Relaxed structures from a DFT study of Al on Sn's site in Zn2SnO4 (P4122)

They can include metastable forms and reference structures, such as a clean host or a free molecule. Learned potentials proposed many of the starting structures, and made any amorphous part.

A periodic cell (AlO64Sn15Zn32, net moment 1 μB), relaxed in DD-RSH-CAM with forces of up to 0.18 eV/Å left:
112
Lattice="6.133 6.133 -8.6148 6.133 -6.133 -8.6148 -6.133 6.133 -8.6148" pbc="T T T"
Zn 4.744 6.135 -23.711
O 4.538 3.199 -21.637
O 4.554 6.044 -21.602
Zn 6.133 4.742 -21.533
O 7.735 3.204 -21.437
Zn 4.583 7.673 -20.456
O 2.952 4.55 -19.488
Sn 1.522 3.051 -19.352
Sn 7.583 3.067 -19.389
O 6.232 4.558 -19.436
O 6.229 1.58 -19.343
O 9.071 1.599 -19.275
O 2.926 7.729 -19.278
O 2.947 1.575 -19.167
Zn 4.596 4.556 -18.292
O 7.687 0.095 -17.281
Zn 6.054 1.407 -17.262
O 1.642 2.824 -17.307
O 7.715 2.933 -17.339
O 1.585 6.205 -17.275
O 1.592 9.046 -17.329
O 1.837 0.033 -17.206
O 10.718 0.137 -17.197
O 4.401 0.168 -17.225
Sn 9.17 1.445 -17.224
Al 3.133 1.555 -17.234
O 4.478 2.901 -17.161
O 4.563 6.219 -17.188
Zn 0.005 7.517 -17.228
Sn 3.073 7.568 -17.231
Zn 1.556 4.535 -16.166
Zn 7.663 4.587 -16.158
Zn 1.566 10.592 -16.063
O 3.178 1.609 -15.299
Zn 4.64 0.015 -15.159
O -0.09 1.583 -15.173
O 6.017 1.571 -15.154
O 9.326 1.595 -15.181
O 3.203 7.723 -15.18
Sn 4.637 3.049 -15.118
Sn -1.464 3.067 -15.062
Zn -1.395 6.133 -15.073
Zn 4.736 6.121 -15.081
O -0.089 7.717 -15.125
Sn -1.462 9.194 -15.068
O 3.205 -1.616 -14.954
O 9.333 -1.589 -14.98
O -0.097 4.545 -15.036
O 6.02 4.535 -15.043
O 3.191 4.553 -14.975
O -0.091 10.681 -15.034
Zn 1.593 1.549 -14.07
Zn 7.639 1.538 -14.014
Zn 1.55 7.67 -13.993
O 4.557 -2.937 -13.017
O 4.553 -0.089 -12.977
O -1.6 3.197 -13.022
O 4.534 3.192 -13.048
O -1.588 6.039 -12.962
O 4.558 6.035 -12.964
Sn 3.079 -1.45 -12.914
Sn 9.202 -1.453 -12.926
Zn 6.133 -1.395 -12.929
O 1.588 -0.089 -12.9
O 7.711 -0.099 -12.877
Zn 0 4.739 -12.92
Sn 3.069 4.673 -12.927
Zn 6.128 4.722 -12.932
O 1.582 6.036 -12.87
O 7.744 -2.947 -12.8
O 1.589 3.2 -12.828
O 7.715 3.2 -12.821
Zn 4.581 1.55 -11.859
Zn -1.586 7.672 -11.793
O 2.933 -1.589 -10.872
O -3.219 4.55 -10.875
O 2.933 4.541 -10.873
O 6.255 -1.61 -10.793
Zn 1.398 0.009 -10.781
Zn 7.529 -0.008 -10.766
Sn 1.448 3.07 -10.778
Sn 7.577 3.069 -10.769
O 0.08 4.556 -10.81
O 6.25 4.584 -10.796
Zn 1.389 6.129 -10.768
O 6.257 -4.566 -10.689
O 0.09 1.581 -10.722
O 2.928 1.595 -10.669
O 6.221 1.58 -10.72
Zn 4.593 -1.523 -9.706
Zn -1.569 4.643 -9.673
Zn 4.596 4.604 -9.692
Zn 6.068 -4.526 -8.651
O 1.583 0.095 -8.667
O 1.588 2.933 -8.726
O 4.553 0.101 -8.567
Zn -0.001 1.398 -8.62
Sn 3.066 1.46 -8.622
O 4.512 -3.174 -8.51
O -1.605 2.938 -8.509
O 4.54 2.942 -8.506
Zn 1.529 4.587 -7.541
O 3.202 1.59 -6.571
O -0.087 1.573 -6.511
Sn -1.441 3.059 -6.457
O 3.194 -1.596 -6.356
O -0.115 4.57 -6.429
Zn 1.552 1.553 -5.39
Sn 3.06 -1.457 -4.31
O 1.58 -0.09 -4.273
Zn -1.53 1.539 -3.221
Zn 1.471 0.035 -2.191

A periodic cell (AlO64Sn15Zn32, charge -1), relaxed in DD-RSH-CAM with forces of up to 0.22 eV/Å left:
112
Lattice="6.133 6.133 -8.6148 6.133 -6.133 -8.6148 -6.133 6.133 -8.6148" pbc="T T T"
Zn 4.731 6.134 -23.694
O 4.541 3.199 -21.64
O 4.548 6.038 -21.588
Zn 6.134 4.741 -21.541
O 7.731 3.205 -21.433
Zn 4.583 7.681 -20.465
O 2.942 4.553 -19.488
O 6.237 1.579 -19.356
Sn 7.59 3.068 -19.385
O 6.228 4.554 -19.431
O 9.076 1.596 -19.283
Sn 1.504 3.037 -19.325
O 2.927 7.723 -19.283
O 2.964 1.583 -19.176
Zn 4.577 4.533 -18.28
O 7.702 0.105 -17.287
O 1.687 0.168 -17.252
Zn 6.042 1.393 -17.272
O 1.654 2.884 -17.305
O 7.731 2.939 -17.346
O 1.582 6.225 -17.276
O 1.593 9.072 -17.339
O 10.697 0.106 -17.178
O 4.445 0.17 -17.214
Zn 0.091 1.394 -17.192
Al 3.065 1.456 -17.233
Sn 9.199 1.458 -17.232
O 4.477 2.882 -17.162
O 4.549 6.226 -17.188
Zn 0.004 7.529 -17.23
Sn 3.066 7.591 -17.233
Zn 1.554 4.533 -16.184
Zn 7.661 4.577 -16.157
O 3.169 1.582 -15.29
Zn 4.654 0.013 -15.16
O 9.321 1.596 -15.181
O 3.206 7.723 -15.183
O -0.106 1.579 -15.109
O 6.02 1.57 -15.143
Sn 4.628 3.036 -15.141
Sn -1.458 3.067 -15.079
Zn -1.397 6.136 -15.074
Zn 4.734 6.119 -15.083
O -0.091 7.714 -15.125
Sn -1.448 9.204 -15.072
O 3.199 -1.603 -14.972
O 9.329 -1.595 -14.973
O 6.014 4.529 -15.046
O -0.096 4.554 -15.033
O 3.19 4.552 -14.976
O -0.085 10.691 -15.038
Zn 1.59 1.541 -14.064
Zn 7.642 1.544 -14.017
Zn 1.551 7.682 -13.999
O 4.524 3.19 -13.061
O 4.549 -2.933 -13.029
O 4.552 -0.094 -12.979
O -1.6 3.205 -13.031
O -1.588 6.042 -12.963
O 4.553 6.034 -12.969
Sn 3.074 -1.453 -12.928
Sn 9.199 -1.462 -12.92
Zn 6.133 -1.402 -12.921
O 1.588 -0.091 -12.887
O 7.712 -0.098 -12.881
Zn -0.002 4.741 -12.923
Sn 3.065 4.671 -12.929
Zn 6.132 4.73 -12.929
O 1.584 6.04 -12.877
O 7.741 -2.943 -12.79
O 1.591 3.198 -12.827
O 7.716 3.2 -12.821
Zn 4.583 1.551 -11.87
Zn -1.591 7.676 -11.787
O 2.939 -1.588 -10.878
O -3.2 4.529 -10.879
O 2.937 4.539 -10.875
O 6.25 -1.603 -10.804
Zn 1.396 0.002 -10.776
Zn 7.531 -0.013 -10.767
Sn 1.447 3.073 -10.781
Sn 7.581 3.066 -10.772
O 0.083 4.559 -10.811
O 6.236 4.564 -10.808
Zn 1.401 6.133 -10.771
O 6.245 -4.562 -10.708
O 0.092 1.582 -10.724
O 2.929 1.597 -10.667
O 6.22 1.576 -10.726
Zn 4.603 -1.556 -9.693
Zn 4.597 4.6 -9.688
Zn -1.573 4.659 -9.659
O 1.581 0.096 -8.664
O 1.592 2.935 -8.729
O 4.551 0.095 -8.571
Zn -0.005 1.395 -8.62
Sn 3.067 1.458 -8.617
O 4.535 -3.194 -8.505
O -1.594 2.939 -8.511
O 4.54 2.935 -8.508
Zn -4.562 4.659 -7.576
Zn 1.536 4.599 -7.547
O 3.202 1.596 -6.568
O -0.089 1.577 -6.509
Sn -1.449 3.067 -6.462
O 3.193 -1.588 -6.358
O -0.104 4.564 -6.427
Zn 1.549 1.55 -5.366
Sn 3.058 -1.453 -4.308
O 1.58 -0.094 -4.256
Zn -1.511 1.543 -3.218
Zn 1.476 0.014 -2.076

A periodic cell (AlO64Sn15Zn32, net moment 1 μB), relaxed in DD-RSH-CAM with forces of up to 0.18 eV/Å left:
112
Lattice="6.133 6.133 -8.6148 6.133 -6.133 -8.6148 -6.133 6.133 -8.6148" pbc="T T T"
Zn 4.734 6.13 -23.692
O 4.541 3.197 -21.638
O 4.551 6.036 -21.592
Zn 6.133 4.738 -21.545
O 7.73 3.194 -21.442
Zn 4.583 7.67 -20.474
O 2.938 4.551 -19.487
Sn 7.591 3.064 -19.399
O 6.226 4.543 -19.43
O 6.213 1.571 -19.293
O 9.066 1.592 -19.281
O 2.93 7.724 -19.284
O 2.955 1.605 -19.164
Zn 4.574 4.536 -18.296
O 4.351 0.086 -17.298
O 7.68 0.126 -17.272
O 1.651 2.908 -17.308
O 7.743 2.951 -17.342
O 1.573 6.225 -17.279
O 1.601 9.078 -17.339
O 10.704 0.091 -17.181
O 1.724 0.177 -17.243
Zn 0.079 1.386 -17.199
Sn 9.223 1.448 -17.237
Al 2.99 1.559 -17.233
Zn 6.178 1.563 -17.198
O 4.489 2.828 -17.163
O 4.545 6.212 -17.186
Sn 3.058 7.582 -17.235
Zn 1.539 4.558 -16.174
O 3.198 1.553 -15.307
O 6.019 1.569 -15.152
O 9.329 1.595 -15.187
O 3.209 7.733 -15.186
O 6.017 -1.544 -15.052
O -0.098 1.577 -15.121
Sn 4.621 3.046 -15.12
Sn -1.453 3.068 -15.079
O 6.011 4.526 -15.057
Zn -1.401 6.139 -15.073
Zn 4.738 6.127 -15.082
O -0.092 7.71 -15.127
Sn -1.447 9.202 -15.075
O 3.224 -1.568 -14.983
O 9.331 -1.595 -14.974
Zn 4.685 0.048 -15.005
O 3.186 4.542 -14.981
O -0.098 4.557 -15.031
O -0.084 10.69 -15.039
Zn 1.587 1.533 -14.065
Zn 7.668 1.54 -14.008
Zn 1.548 7.673 -14.01
O 4.521 3.183 -13.055
O 4.545 -2.935 -13.033
O -1.603 3.201 -13.031
O -1.588 6.047 -12.956
O 4.555 6.037 -12.975
Sn 3.068 -1.459 -12.922
Sn 9.197 -1.461 -12.923
Zn 6.137 -1.42 -12.905
O 1.588 -0.093 -12.889
O 4.553 -0.094 -12.948
O 7.706 -0.1 -12.882
Zn -0.004 4.741 -12.937
Sn 3.064 4.675 -12.928
Zn 6.132 4.736 -12.923
O 1.579 6.041 -12.869
O 7.733 -2.941 -12.804
O 1.597 3.192 -12.833
O 7.713 3.198 -12.828
Zn 4.579 1.557 -11.841
Zn -1.597 7.68 -11.788
O 2.934 -1.597 -10.877
O -3.206 4.52 -10.895
O 2.932 4.541 -10.877
O 6.24 -1.597 -10.801
Zn 1.395 -0.004 -10.775
Zn 7.527 -0.012 -10.768
Sn 1.458 3.06 -10.785
Sn 7.576 3.06 -10.773
O 0.092 4.55 -10.825
O 6.244 4.567 -10.807
Zn 1.395 6.133 -10.761
O 6.247 -4.563 -10.697
Sn 7.618 -3.083 -10.732
O 0.09 1.579 -10.728
O 2.928 1.59 -10.663
O 6.221 1.575 -10.722
Zn -4.647 6.149 -10.695
Zn -1.564 4.471 -9.788
Zn 4.596 -1.549 -9.688
Zn 4.6 4.588 -9.695
O 1.577 0.098 -8.668
O 1.593 2.939 -8.731
O 4.549 0.094 -8.569
Zn -0.004 1.387 -8.623
Zn 6.13 1.399 -8.614
Sn 3.067 1.459 -8.61
O 4.541 -3.197 -8.508
O -1.59 2.927 -8.522
O 4.542 2.934 -8.512
Zn -4.568 4.653 -7.569
Zn 1.539 -1.532 -7.535
Zn 1.539 4.6 -7.545
O 3.203 1.595 -6.565
O -0.091 1.585 -6.515
Sn -1.447 3.076 -6.471
O 3.195 -1.591 -6.364
Zn 1.551 1.548 -5.375
Sn 3.059 -1.45 -4.323
O 1.579 -0.091 -4.256
Zn -1.51 1.539 -3.216

A periodic cell (AlO64Sn15Zn32, net moment 1 μB), relaxed in HSE06 with forces of up to 0.11 eV/Å left:
112
Lattice="6.133 6.133 -8.6148 6.133 -6.133 -8.6148 -6.133 6.133 -8.6148" pbc="T T T"
Zn 4.756 6.13 -23.706
O 4.545 3.199 -21.63
O 4.564 6.06 -21.601
Zn 6.137 4.752 -21.534
O 7.723 3.197 -21.44
Zn 4.577 7.678 -20.458
O 2.946 4.561 -19.482
Sn 7.577 3.063 -19.383
O 6.213 4.559 -19.433
O 6.207 1.565 -19.332
O 9.073 1.584 -19.285
O 2.927 7.717 -19.288
O 2.956 1.592 -19.174
Zn 4.583 4.55 -18.292
O 7.669 0.082 -17.279
Zn 6.044 1.392 -17.265
O 1.636 2.847 -17.293
O 7.713 2.929 -17.326
O 1.576 6.194 -17.278
O 1.587 9.065 -17.321
O 1.834 0.089 -17.222
O 4.348 0.14 -17.23
O 10.734 0.107 -17.193
Sn 9.181 1.435 -17.228
Al 3.095 1.565 -17.233
O 4.48 2.891 -17.172
O 4.566 6.204 -17.184
Zn 0.006 7.513 -17.227
Sn 3.07 7.566 -17.23
Zn 1.558 4.538 -16.168
Zn 7.671 4.58 -16.159
Zn 1.576 10.682 -16.122
O 3.17 1.605 -15.291
O -0.07 1.567 -15.158
O 6.023 1.553 -15.166
O 9.325 1.583 -15.176
O 3.204 7.715 -15.17
Zn 4.634 0.016 -15.14
Sn 4.643 3.05 -15.121
Sn -1.453 3.064 -15.068
Zn -1.385 6.132 -15.075
Zn 4.749 6.123 -15.078
O -0.072 7.705 -15.126
Sn -1.444 9.194 -15.074
O 3.201 -1.603 -14.964
O 9.334 -1.584 -14.991
O 6.025 -1.548 -15.05
O 6.038 4.537 -15.042
O -0.08 4.552 -15.033
O 3.192 4.561 -14.985
O -0.067 10.692 -15.04
Zn 1.6 1.55 -14.059
Zn 7.642 1.545 -14.024
Zn 1.557 7.679 -13.996
O 4.562 -2.938 -13.008
O 4.555 -0.073 -12.98
O -1.59 3.194 -13.017
O 4.542 3.191 -13.037
O -1.582 6.059 -12.965
O 4.566 6.053 -12.965
Sn 3.073 -1.448 -12.909
Zn 6.131 -1.383 -12.931
Sn 9.2 -1.439 -12.928
O 1.581 -0.071 -12.89
O 7.701 -0.076 -12.881
Zn -0.003 4.75 -12.922
Sn 3.069 4.685 -12.927
Zn 6.132 4.735 -12.927
O 1.573 6.054 -12.869
O 7.732 -2.942 -12.815
O 1.584 3.199 -12.836
O 7.705 3.197 -12.837
Zn 4.572 1.554 -11.857
Zn -1.596 7.682 -11.797
O 2.935 -1.587 -10.857
O -3.208 4.539 -10.876
O 2.933 4.548 -10.862
O 6.234 -1.6 -10.803
Zn 1.388 0.003 -10.775
Zn 7.516 -0.005 -10.77
Sn 1.438 3.068 -10.775
Sn 7.573 3.062 -10.771
O 0.063 4.562 -10.808
O 6.243 4.592 -10.793
Zn 1.385 6.128 -10.772
O 6.245 -4.578 -10.683
Sn 7.638 -3.08 -10.739
O 0.073 1.571 -10.721
O 2.927 1.586 -10.676
O 6.202 1.572 -10.721
Zn 4.592 -1.542 -9.699
Zn -1.582 4.615 -9.682
Zn 4.594 4.59 -9.695
O 1.575 0.077 -8.666
O 1.581 2.932 -8.712
Zn 6.127 -4.601 -8.627
O 4.563 0.079 -8.568
Zn 0 1.386 -8.619
Sn 3.068 1.447 -8.618
O 4.544 -3.197 -8.522
O -1.595 2.941 -8.522
O 4.547 2.94 -8.521
Zn 1.535 4.579 -7.538
O 3.204 1.583 -6.559
O -0.07 1.569 -6.509
Sn -1.439 3.059 -6.459
O 3.195 -1.591 -6.374
Zn 1.56 1.555 -5.384
Sn 3.061 -1.449 -4.319
O 1.577 -0.073 -4.258
Zn -1.525 1.544 -3.216
Zn 1.482 0.03 -2.149

A periodic cell (AlO64Sn15Zn32, net moment 1 μB), relaxed in DD-RSH-CAM with forces of up to 0.14 eV/Å left:
112
Lattice="6.133 6.133 -8.6148 6.133 -6.133 -8.6148 -6.133 6.133 -8.6148" pbc="T T T"
Zn 4.744 6.131 -23.704
O 4.543 3.203 -21.644
O 4.556 6.041 -21.603
Zn 6.138 4.74 -21.541
O 7.729 3.194 -21.429
Zn 4.581 7.671 -20.465
O 2.943 4.558 -19.494
Sn 7.59 3.066 -19.388
O 6.228 4.549 -19.432
O 6.219 1.579 -19.311
O 9.071 1.591 -19.276
O 2.926 7.722 -19.283
O 2.961 1.612 -19.177
Zn 4.582 4.55 -18.297
O 7.675 0.115 -17.272
O 1.65 2.86 -17.305
O 7.724 2.937 -17.337
O 1.58 6.211 -17.28
O 1.597 9.06 -17.338
O 1.883 0.09 -17.235
O 4.253 0.101 -17.226
O 10.725 0.119 -17.193
Sn 9.197 1.447 -17.232
Zn 0.017 1.511 -17.23
Zn 6.1 1.491 -17.239
Al 3.074 1.58 -17.232
O 4.483 2.869 -17.159
O 4.554 6.212 -17.185
Zn 0.004 7.525 -17.231
Sn 3.067 7.573 -17.232
Zn 1.552 4.547 -16.168
Zn 7.665 4.593 -16.158
O 3.168 1.615 -15.288
O -0.086 1.579 -15.158
O 5.999 1.557 -15.172
O 9.327 1.591 -15.188
O 3.205 7.722 -15.181
Zn 4.61 0.021 -15.118
Sn -1.459 3.067 -15.076
Sn 4.625 3.051 -15.111
Zn -1.394 6.136 -15.074
Zn 4.736 6.123 -15.078
O -0.087 7.714 -15.127
Sn -1.447 9.2 -15.078
O 9.336 -1.59 -14.982
O -0.095 4.548 -15.034
O 6.018 4.527 -15.045
O 3.19 4.559 -14.971
O -0.076 10.687 -15.048
O 3.2 -1.617 -14.947
Zn 1.587 1.547 -14.054
Zn 7.642 1.537 -14.025
Zn 1.551 7.671 -13.998
O 4.558 -2.937 -13.015
O 4.546 -0.09 -12.981
O -1.598 3.193 -13.036
O 4.53 3.194 -13.044
O -1.589 6.042 -12.963
O 4.558 6.038 -12.961
Sn 3.072 -1.459 -12.907
Sn 9.199 -1.454 -12.929
Zn 6.132 -1.397 -12.93
O 1.588 -0.091 -12.888
O 7.707 -0.095 -12.888
Zn -0.006 4.74 -12.923
Sn 3.066 4.678 -12.921
Zn 6.133 4.735 -12.921
O 1.577 6.04 -12.863
O 7.735 -2.94 -12.805
O 1.588 3.203 -12.82
O 7.708 3.197 -12.834
Zn 4.576 1.549 -11.856
Zn -1.587 7.678 -11.795
O 2.936 -1.593 -10.866
O -3.202 4.52 -10.901
O 2.929 4.543 -10.869
O 6.248 -1.608 -10.804
Zn 1.393 0.004 -10.776
Zn 7.529 -0.01 -10.772
Sn 1.445 3.067 -10.77
Sn 7.579 3.061 -10.777
O 0.074 4.554 -10.802
O 6.26 4.581 -10.795
Zn 1.387 6.13 -10.761
O 6.268 -4.578 -10.677
Sn 7.642 -3.081 -10.739
O 0.086 1.58 -10.723
O 2.926 1.595 -10.667
O 6.219 1.576 -10.726
Zn -4.611 6.155 -10.744
Zn 4.598 -1.538 -9.693
Zn -1.592 4.58 -9.703
Zn 4.604 4.595 -9.696
O 1.579 0.097 -8.666
O 1.589 2.936 -8.721
O 4.552 0.098 -8.569
Zn -0.005 1.393 -8.619
Sn 3.065 1.46 -8.619
O 4.536 -3.192 -8.513
O -1.599 2.929 -8.512
O 4.543 2.937 -8.513
Zn -4.542 4.56 -7.521
Zn 1.527 4.594 -7.54
O 3.206 1.594 -6.57
O -0.087 1.575 -6.509
Sn -1.446 3.06 -6.458
O 3.195 -1.594 -6.368
O -0.127 4.579 -6.439
Zn 1.556 1.549 -5.382
Sn 3.061 -1.46 -4.327
O 1.586 -0.09 -4.258
Zn -1.512 1.537 -3.21
